Computed values

crystal  case  method  remark  result
TiO₂(101) [P4₂/mnm] with a GeS(100) overlayer  -  r2SCAN+rVV10  -  work of separation 0.37 J/m2; shortest interatomic distance across the interface 2.78 angstrom; interface dipole 0.12 eV
BaZr₀.₂₅Hf₀.₇₅O₃/LaSc₀.₂₅Y₀.₇₅O₃ heterostructure on LaInO₃(001)  -  a dielectric-dependent hybrid with spin–orbit coupling  -  Ev(BaZr₀.₂₅Hf₀.₇₅O₃) - Ev(LaSc₀.₂₅Y₀.₇₅O₃) -0.387 eV; calculated band gap of BaZr₀.₂₅Hf₀.₇₅O₃ 5.571 eV; calculated band gap of LaSc₀.₂₅Y₀.₇₅O₃ 6.692 eV
a-Ba₀.₉Hf₀.₁O₁.₁/Ge interface  -  r2SCAN with hybrid band edges  a learned potential made the glass; this method failed its lab check  conduction band discontinuity (Ba₀.₉Hf₀.₁O₁.₁ minus Ge) 1.924 eV; valence band discontinuity (barrier for holes from Ge into Ba₀.₉Hf₀.₁O₁.₁) 1.56 eV
Ba₃GeO(010) with a TaN(101̄1) [P6̄2m] overlayer  -  r2SCAN+rVV10  this method failed a lab check: work of separation  work of separation 1.59 J/m2
InAsP (P fraction 0.8125)/In₀.₄₃₇₅Al₀.₅Ga₀.₀₆₂₅As heterostructure on InP(001)  -  HSE06 with spin–orbit coupling  -  Ec(In₀.₄₃₇₅Al₀.₅Ga₀.₀₆₂₅As) - Ec(InAs₀.₁₈₇₅P₀.₈₁₂₅) 0.305 eV; Ev(InAs₀.₁₈₇₅P₀.₈₁₂₅) - Ev(In₀.₄₃₇₅Al₀.₅Ga₀.₀₆₂₅As) -0.076 eV; calculated band gap of InAs₀.₁₈₇₅P₀.₈₁₂₅ 1.166 eV; calculated band gap of In₀.₄₃₇₅Al₀.₅Ga₀.₀₆₂₅As 1.396 eV
SrCO₃(101)/cubic C(100) heterointerface  -  r2SCAN+rVV10 with HSE06 band edges  -  Ev(SrCO₃) - Ev(C) -2.49 eV; Ec(SrCO₃) - Ec(C) -1.40 eV
largely disordered Mg3Pt on amorphous Al2O3 with 2 O/nm² between them  -  DFT (r2SCAN)  a learned potential made the glass  Φm,vac (separated metal slab) 3.663 eV; rigid work of separation 2.808 J/m2
Sr₃P₂O₈(0001)/GaP(110) heterointerface  -  r2SCAN+rVV10 with HSE06 band edges  -  Ev(Sr₃P₂O₈) - Ev(GaP) -0.26 eV; Ec(Sr₃P₂O₈) - Ec(GaP) 5.06 eV
P63/mmc La(0001) on P63/mmc WSe2(0001)  -  r2SCAN+rVV10 with HSE06 band edges  this method failed a lab check: a barrier's change between two metals on one substrate  barrier height ΦBn 0.44 eV; barrier height ΦBp 0.97 eV
film of Co₂Si(100) on TeO₃(011̄2)  -  r2SCAN+rVV10 with HSE06 band edges  this method failed a lab check: a barrier's change between two metals on one substrate  barrier height ΦBn -0.17 eV; barrier height ΦBp 3.32 eV
LaSn₃/GaN(0001̄) stack  -  DFT (r2SCAN)  -  interfacial energy 1.04 J/m2
Pm-3m YAg(110) on P-3m1 CaCd2Sb2(0001)  -  r2SCAN+rVV10  this method failed a lab check: work of separation  work of separation 1.65 J/m2
Zn in place of Si at the interface of GaP on Si(001)  1.69×10¹⁴ per cm²  DFT (r2SCAN)  -  energy on the substitutional site in the interior of Si relative to the main interface site 0.85 eV; relative energy (Si site in the 7th atomic layer of Si vs. main interface site) 0.86 eV; substitutional impurity energy in the third atomic plane of silicon, referenced to the principal interface site 0.86 eV; energy difference ΔE (substitutional site in the 2nd Si atomic plane minus main interfacial site) 0.51 eV; relative energy when substituting for Si in the first Si atomic layer (main interface site = 0) 0.00 eV
HfW₂/CdS(0001) stack  -  r2SCAN with HSE06 band edges  this method failed its lab check  barrier height ΦBn -0.62 eV; barrier height ΦBp 2.78 eV
YPt₂/Ga₂AsP(001) stack  -  r2SCAN with HSE06 band edges  this method failed its lab check  barrier height ΦBn 0.94 eV; barrier height ΦBp 0.87 eV
Fd-3m MgAl2O4(110) on Pm-3m NiAl(110)  -  r2SCAN+rVV10  this method missed its lab check  optical dielectric constant of the film along the surface normal 2.94